Simulation summary

[PBEsol ΔSCF on r2SCAN+rVV10 geometries] clean C54-TiSi₂(001), surface Ti atom (bonded to H and 8 Si; level with the adsorbate-free surface's top heavy atom) beside reacted SiHMe3 (split into C3H9Si (on Si and Ti) and H (on Si and Ti)), adsorbate coverage of 0.64 per nm² (remark: its lab check passed, but had no case like this; the thin slab distorts; the surface is metastable, as it has a lower form; other products may be lower): core-level Ti 2p3/2 binding-energy shift (relative to the substrate's own line) = 0.45 eV